DFT (PBEsol) predicts that Ag3Hf [P4/nmm] has a D(E) averaged from about 0.2 eV below to about 0.2 eV above EF of 0.458 states/eV per atom.
DFT (r2SCAN) gives Al3Rh2 [I4/mmm] a D(E) averaged from about 0.2 eV below to about 0.2 eV above EF of 0.547 states/eV per atom.
AM05 gives In3ZnCo4 [P4/mmm] a D(E) averaged from about 0.2 eV below to about 0.2 eV above EF of 0.667 states/eV per atom.
DFT (r2SCAN) gives Al2Co2Ir2CuHf [P-4m2] (under biaxial strain of -3% in the (001) plane) a D(E) averaged from about 0.2 eV below to about 0.2 eV above EF of 0.432 states/eV per atom, a strain energy of 17.28 meV atom⁻¹ and a half-trace of the in-plane stress tensor (compression negative) of -5.686 GPa.
hybrid DFT (HSE06) predicts that InPt6Pd2 [Imm2] (under biaxial strain of +1.5% in the (100) plane) has a D(E) averaged from about 0.2 eV below to about 0.2 eV above EF of 0.685 states/eV per atom, a strain energy of 2.101 meV atom⁻¹ and a half-trace of the in-plane stress tensor (compression negative) of 1.602 GPa.
DFT (r2SCAN) predicts that Co7W [Fm-3m] has a D(E) averaged from about 0.2 eV below to about 0.2 eV above EF of 0.894 states/eV per atom, a spin polarisation of the electronic states near the Fermi level of -56.64 % and a maximum site-projected spin moment of 2.097 μB.
DFT (LDA) gives In2BSbAs2 [Imm2] (-0.5% axial strain in the [100] direction) a D(E) averaged from about 0.2 eV below to about 0.2 eV above EF of 0.125 states/eV per atom.
DFT (r2SCAN) predicts that Co2RhIrZr4 [Amm2] has a D(E) averaged from about 0.2 eV below to about 0.2 eV above EF of 0.465 states/eV per atom.
hybrid DFT (HSE06) predicts that Mn4N [Pm-3m] has a D(E) averaged from about 0.2 eV below to about 0.2 eV above EF of 0.528 states/eV per atom, a spin polarisation of the electronic states near the Fermi level of -7.00 % and a maximum site-projected spin moment of 3.905 μB. As measured, Mn4N (Pm-3m) has an ordered moment of 4 μB (for Mn, corner site, approximate).
DFT (PBEsol) gives Ni4Pd3Mn [I4/mmm] a D(E) averaged from about 0.2 eV below to about 0.2 eV above EF of 1.271 states/eV per atom, a spin polarisation of the electronic states near the Fermi level of -37.59 %, a maximum site-projected spin moment of 3.440 μB, a magnetocrystalline anisotropy per atom (positive favours an easy axis over an easy plane) of -0.043 meV atom⁻¹, an E_MCA/V (easy axis positive) of -0.552 MJ/m³ and an orbital magnetic moment of the most magnetic element of 0.012 μB.
vdW-DF-cx gives MnAs2Se2 [P-3m1] a D(E) averaged from about 0.2 eV below to about 0.2 eV above EF of 0.481 states/eV per atom and a maximum site-projected spin moment of 2.513 μB.
TM predicts that Si2S3 [P-31m] has a D(E) averaged from about 0.2 eV below to about 0.2 eV above EF of 0.345 states/eV per atom.